ordered Cd0.25Zn0.75O in Cm, (100) biaxial strain, ε = +2% | PBE+D3 | harmonic mean of the directional hole effective masses 0.272 m_0
BaSrTi2O6 in P4/mmm | revPBE (remark: doubtful) | harmonic mean of the directional hole effective masses 1.171 m_0
Ga3P2N in Cmc2_1, under uniaxial strain of +2.4% in the [001] direction | PBEsol | harmonic mean of the directional hole effective masses 0.304 m_0 | elastic strain energy 6.363 meV atom⁻¹ | uniaxial stress σ (positive in tension) 5.109 GPa
LaLuAl2O6 in Fm-3m | r²SCAN | harmonic mean of the directional hole effective masses 0.796 m_0
Sr2TiN2F2 in I4/mmm, pressurized to 10 GPa | LDA (remark: doubtful: the gap is so narrow that the bands may be inverted) | harmonic mean of the directional hole effective masses 0.826 m_0
BaCdSbF in P4/nmm | PBE+rVV10L (remark: doubtful: the gap is so narrow that the bands may be inverted) | harmonic mean of the directional hole effective masses 0.310 m_0
In2ScGaO6 in P-6m2 | r²SCAN (remark: doubtful) | harmonic mean of the directional hole effective masses 1.769 m_0
Sn2SiGeO8 in Pmmm, under uniaxial strain of -0.5% in the [100] direction | PBEsol | harmonic mean of the directional hole effective masses 1.677 m_0 | elastic strain energy 0.307 meV atom⁻¹ | uniaxial stress σ (positive in tension) -1.725 GPa
Ga2AlN3 in Imm2 | PBEsol | harmonic mean of the directional hole effective masses 0.471 m_0
TiSiC2 in P3m1, (0001) biaxial strain, ε = -0.75% | r2SCAN+rVV10 | harmonic mean of the directional hole effective masses 0.405 m_0 | elastic strain energy 1.439 meV atom⁻¹ | average in-plane normal stress (+ tensile, − compressive) -2.576 GPa
AlInO3 in R3c, (0001) biaxial strain, ε = +0.8% | PBEsol (remark: doubtful) | harmonic mean of the directional hole effective masses 3.191 m_0
Y2InVO7 in Cm | PBE (remark: doubtful) | harmonic mean of the directional hole effective masses 4.359 m_0